Calculated properties

1. skutterudite NiP3: GGA-PBE density of states within about 0.4 eV of the Fermi level 0.446 states/eV per atom
2. ZnHgTe2 (P-4m2), under uniaxial strain of -2.25% in the [110] direction: GGA-PBE volume 33 Å³ per atom